A Sn_Bi center in a sheet of Bi2In2Sb2Te9 (1 in every 4 substituted) was studied in r²SCAN (remark: doubtful: it includes the strain energy of another functional's geometry), where its ΔE_sub equals 0.2 eV.
A Lu_Sc center in thortveitite-type Sc2Si2O7 (1 in every 6 substituted) was studied in SG4, where its ΔE_sub equals -0.1 eV.
An Au_Cu center in Cu2ZnSnSe4 (space group I-42m) (1 in every 8 substituted) was studied in PBEsol, where its ΔE_sub equals 0.7 eV.
Within MACE-MPA-0 (machine-learned potential), a Na_Ca center in CaAgCu4 (space group F-43m) (1 in every 4 substituted) is found to have a ΔE_sub of 1.2 eV.
In substituting for Ga (9-fold site) in Nb5Ga4 (space group P63/mcm) (1 in 16) was studied in PET-OMAD-S (machine-learned potential), where its ΔE_sub equals 1.0 eV.
Zn substituting for In in Cu2InMnSe4 (space group I-42m) (1 in 4) was studied in PBEsol, where its ΔE_sub equals 0.2 eV.
Within r²SCAN, an In_Zn center (site 3 of 3) in Ca2Zn4Ga3Si (space group P-4m2) (1 in every 12 substituted) is found to have a ΔE_sub of 0.4 eV.
Within r²SCAN, a Ba_Sr center in Sr2MgPd3Ge4 (space group C222) (1 in every 6 substituted) is found to have a ΔE_sub of 0.2 eV.